Ba4Bi3O10 in I4/mmm was studied in r2SCAN meta-GGA, where its nearest neighbours (Bi–O) equals 2.18 Å and its nearest neighbours (Ba–O) equals 2.54 Å.
Mo6SnSe8 Chevrel phase was studied in r2SCAN meta-GGA, where its nearest neighbours (Mo–Se) equals 2.52 Å and its nearest neighbours (Sn–Se) equals 2.87 Å.
Within r2SCAN+rVV10, In2ZnTe3Se in P1 is found to have a nearest neighbours (Zn–Se) of 2.47 Å, a nearest neighbours (In–Se) of 2.63 Å and a nearest neighbours (Zn–Te) of 2.65 Å.
Cr4CuGeS8 in F-43m was studied in r2SCAN meta-GGA, where its nearest neighbours (Cu–S) equals 2.30 Å, its nearest neighbours (Ge–S) equals 2.37 Å and its nearest neighbours (Cr–S) equals 2.38 Å.
Within r2SCAN+rVV10, ordered Mg0.2Cd0.8Se in R3m is found to have a nearest neighbours (Mg–Se) of 2.56 Å and a nearest neighbours (Cd–Se) of 2.64 Å.
Ca2Sb2S5 in P21/c was studied in r2SCAN+rVV10, where its nearest neighbours (Sb–S) equals 2.44 Å and its nearest neighbours (Ca–S) equals 2.78 Å.
Within r2SCAN meta-GGA, MgLa2O2Se2 in P-4m2 is found to have a nearest neighbours (La–O) of 2.37 Å and a nearest neighbours (Mg–Se) of 2.60 Å.
Within r2SCAN meta-GGA, lanarkite-type dilead molybdate is found to have a nearest neighbours (Mo–O) of 1.76 Å and a nearest neighbours (Pb–O) of 2.31 Å.
Within r2SCAN meta-GGA, IrGd6O12 in R-3 is found to have a nearest neighbours (Ir–O) of 1.95 Å and a nearest neighbours (Gd–O) of 2.22 Å.
indium metaphosphate in Cc was studied in r2SCAN meta-GGA, where its nearest neighbours (P–O) equals 1.48 Å and its nearest neighbours (In–O) equals 2.12 Å.
Within r2SCAN+rVV10, TiAu2Cs2Te4 in C222 is found to have a nearest neighbours (Ti–Te) of 2.65 Å, a nearest neighbours (Au–Te) of 2.74 Å and a nearest neighbours (Cs–Te) of 3.81 Å.
Zn2GeTe4 in I-42m was studied in r2SCAN+rVV10, where its nearest neighbours (Ge–Te) equals 2.61 Å and its nearest neighbours (Zn–Te) equals 2.63 Å.
Within r2SCAN meta-GGA, ordered PbZr0.8Ti0.2O3 in Cm is found to have a nearest neighbours (Ti–O) of 1.83 Å, a nearest neighbours (Zr–O) of 2.03 Å and a nearest neighbours (Pb–O) of 2.40 Å.
VSr2N3 in C2/c was studied in r2SCAN meta-GGA, where its nearest neighbours (V–N) equals 1.76 Å and its nearest neighbours (Sr–N) equals 2.61 Å.
Within r2SCAN+rVV10, InSb2Se3 in P-3m1 is found to have a nearest neighbours (In–Se) of 2.67 Å, a nearest neighbours (Sb–Se) of 2.79 Å and a nearest neighbours (Sb–Sb) of 2.85 Å.
Rb2Bi2Se3O9F2 in Cm was studied in r2SCAN meta-GGA, where its nearest neighbours (Se–O) equals 1.69 Å, its nearest neighbours (Bi–F) equals 2.23 Å, its nearest neighbours (Bi–O) equals 2.30 Å and its nearest neighbours (Rb–F) equals 2.80 Å.